Q: What does r²SCAN give for V_O defect in the interface region of a-Al2O3 on a-In3GaZn2O8 (5.2 Å into the amorphous Al2O3 from interface 1) (remark: one site in one model; one charge is only metastable; the defect moves or rebonds away from this site; a lower state of another sort isn't counted; a lower structure may be missing; the same calculation in HSE06 missed its lab check)?
A: The defect level (+2/+1) above EV of a-In3GaZn2O8 is 3.36 eV and the defect level (+2/0) above EV of a-In3GaZn2O8 is 2.85 eV.